Computed values

Cu(C6H5N3)2(H2O)4²⁺ (aq), octahedral, doublet, ligand bound by 2 ring N, protonated at ring N ×2; ligand, in any protonation state: benzotriazole by ωB97M-V/SMD//B3LYP-D4 with 12 explicit outer waters → total intrinsic atomic orbital charge on the outer waters 0.41 e
aqueous [Zn(C2H3O2)3(H2O)3]⁻, octahedral, singlet, ligand bound by 3 carboxyl O; ligand, in any protonation state: acetate by ωB97M-V/SMD//B3LYP-D4 with 12 explicit outer waters → total intrinsic atomic orbital charge on the outer waters -0.34 e
Ce(C2H5NO2)2(OH)2(H2O)4²⁺ (aq), dodecahedral, singlet, ligand bound by 2 carboxyl O, protonated at amine N ×2; ligand, in any protonation state: glycinate by ωB97M-V/SMD//B3LYP-D4 with 12 explicit outer waters → total intrinsic atomic orbital charge on the outer waters 0.22 e
aqueous [Mg(C6H5O7)(OH)(H2O)2]²⁻, octahedral, singlet, ligand bound by 1 alcohol OH and 2 carboxyl O, protonated at coordinated alcohol O; ligand, in any protonation state: citrate by ωB97M-V/SMD//B3LYP-D4 with 12 explicit outer waters → total intrinsic atomic orbital charge on the outer waters -0.64 e